Compound & System & Theory & Remark & log10 of the equilibrium fractional coverage by the intact molecule at 250 °C, ignoring reactions \\
\hline
clean tungsten (110) surface & tetrakis(dimethylamido)hafnium adsorbed on a full inhibitor layer of phenol (bound by phenol → C6H5O* + ½ H2; 2.7 per nm²), less one molecule per cell,, 1.48 nm² periodic slab, gas held at 10 Pa & transition-state theory on rev-vdW-DF2//r²SCAN+rVV10 & not checked against measurements; its electronic state is in doubt; with estimated vibrations & -7.7 \\
clean TiN(100) surface & tris(cyclopentadienyl)lanthanum adsorbed on a full inhibitor layer of aniline (bound by aniline → C6H6N* + ½ H2; 4.5 per nm²), less one molecule per cell,, 1.78 nm² periodic slab, gas held at 10 Pa & transition-state theory on r²SCAN+rVV10 & not checked against measurements; with estimated vibrations & -5.3 \\
(101) face of α-cristobalite (SiO₂) bearing 4.9 silicon–hydrogen bonds per square nanometer & methoxo(methyl)bis(methylcyclopentadienyl)hafnium adsorbed, 1.63 nm² periodic slab, gas held at 10 Pa & transition-state theory on r²SCAN+rVV10 & not checked against measurements & -9.4 \\
a-HfO₂ (6.7 OH/nm²) & SiCl4 adsorbed, 1.19 nm² periodic slab, gas held at 10 Pa & transition-state theory on r²SCAN+rVV10 & not checked against measurements; one patch of a glass that a learned potential made & -0.9 \\
clean ruthenium (0001) surface & H2O adsorbed on a full inhibitor layer of pivalic acid (bound by tBuCOOH → C5H9O2* + ½ H2; 3.8 per nm²), 1.57 nm² periodic slab, gas held at 10 Pa & transition-state theory on optB88-vdW//r²SCAN+rVV10 & r2SCAN+rVV10 missed its lab check on layers' densities and losses & -3.9 \\